## Co(C5H7O2)2 adsorbed on Al/Co-terminated CoAl(110), acac: acetylacetonate
optB88-vdW//rev-vdW-DF2 results
remark: the same calculation in rev-vdW-DF2 missed its lab check; the program warned about an electronic state
E_ad (negative = bound): -3.06 eV